r2SCAN+D4 gives the ZnHgSSe(11-20) surface (space group P3m1, #156) (6.1 Å film) (remark: doubtful: it includes the strain energy of another functional's geometry) a surface energy of 0.34 J m-2.
DFT (LDA) gives Mg substituting for Ag (next to 8 Ag, 2 Au and 2 Sn) in AuAg9InSn (space group Pm) (1 in 18) (remark: doubtful: it includes the strain energy of another functional's geometry) a substitutional energy of -0.82 eV.